Task: estimate the rev-vdW-DF2 result for C1 F1 Nd1 [C2/m].
Answer: ΔH_f -2.02 eV per atom

Task: estimate the Boltzmann equation in r2SCAN result for Mg2SnSiAs4 [I-4].
Answer: Wigner coherence term as a fraction of the total lattice thermal conductivity at room temperature (r2SCAN, Boltzmann transport) 0.00 %, max/min LTC anisotropy at room temperature (DFT-r2SCAN + BTE) 1.01, r2SCAN BTE phonon thermal conductivity κ_ph in the direction of poorest heat conduction at room temperature 14.23 W m-1 K-1, ⟨Γ/ω⟩ (phonon BTE, r2SCAN, 300 K) 0.60 % and mean κ_lat at room temperature obtained by solving the phonon Boltzmann equation with r2SCAN force constants 14.26 W m-1 K-1

Task: estimate the PBE0 result for Ga1 O3 Sc1 [C2/m].
Answer: ΔH_f -2.87 eV per atom

Q: What does linear response in r2SCAN give for Mg1 N5 Zr4 [I4/m]?
A: The electron-phonon interaction constant λ is 0.50.

Q: What does TASK give for Cu1 La1 S2 [P21/c]?
A: The calculated band-gap energy is 2.00 eV.

Task: estimate the DFT (r2SCAN) result for Be1 Mg1 P4 Sn2 [I-4].
Answer: r2SCAN phonon thermal conductivity in the a direction at room temperature from Boltzmann transport theory 20.93 W m-1 K-1, lattice thermal conductivity along the b axis at room temperature (BTE, r2SCAN) 20.93 W m-1 K-1, lattice thermal conductivity along the c axis at room temperature (BTE, r2SCAN) 20.09 W m-1 K-1, phonon MFP at 50% of cumulative κ_L at room temperature from the Boltzmann transport equation with r2SCAN 281.4 nm, κ_L (avg., isotopically pure, 300 K, r2SCAN-BTE) 22.52 W m-1 K-1 and four-phonon scattering fraction for heat-carrying modes at room temperature from the Boltzmann transport equation with r2SCAN 6.1 %

Task: estimate the DFT (r2SCAN) result for Ag1 Cu2 Sb1 Se4(102) [I-42m].
Answer: vacuum work function 5.43 eV

Q: What does r2SCAN+U give for Ca2 Cr1 Fe1 O5 [Pnma]?
A: The maximum local moment m_max is 3.69 μ_B, the volume magnetization μ_0M is 0.00 T and the energetic preference for ferromagnetism over the lowest-lying alternative ordering is -121 meV per magnetic atom.

Q: What does r2SCANh give for Ba3 O9 Sc2 W1 [P-3m1]?
A: The ΔH_f is -3.33 eV per atom.

Task: estimate the hybrid DFT (HSE06) result for Hg1 Na2 S4 Sn1 [I-4].
Answer: calculated band-gap energy 2.59 eV

Q: What does r2SCAN+D4, with independent particles give for divanadium carbide [P-3m1]?
A: The extinction coefficient k of the film at 248 nm is 2.46 and the index of refraction of the film at 248 nm is 1.64.

Q: What does r2SCAN's bands fitted to HSE06's (with spin-orbit coupling) give for tungsten diselenide [R3m]?
A: The band-gap energy of the bands employed, from HSE06 with spin-orbit coupling (SOC) is 1.09 eV.

Task: estimate the DFT (r2SCAN) result for La4P3Br [Cmmm].
Answer: net spin moment 0.00 μB per atom

Task: estimate the DFT (r2SCAN) result for Au2 Sc1 [I4/mmm].
Answer: volumetric mass density 13.28 g/cm3, formation energy with respect to competing phases -94 meV/atom, cohesive energy 4.47 eV per atom and N(E_F) 0.34 per eV per atom

Task: estimate the hybrid DFT (HSE06) result for Au1 Te3 Y4 [Pm-3m].
Answer: calculated band-gap energy 0.00 eV

Task: estimate the DFT (r2SCAN) result for ordered Zr0.75Ti0.25O2 [P-43m].
Answer: r2SCAN phonon thermal conductivity in the a direction at room temperature from Boltzmann transport theory 4.95 W m-1 K-1, lattice thermal conductivity along the b axis at room temperature (BTE, r2SCAN) 4.95 W m-1 K-1, lattice thermal conductivity along the c axis at room temperature (BTE, r2SCAN) 4.95 W m-1 K-1, phonon MFP at 50% of cumulative κ_L at room temperature from the Boltzmann transport equation with r2SCAN 11.1 nm, κ_L (avg., isotopically pure, 300 K, r2SCAN-BTE) 4.97 W m-1 K-1 and four-phonon scattering fraction for heat-carrying modes at room temperature from the Boltzmann transport equation with r2SCAN 9.0 %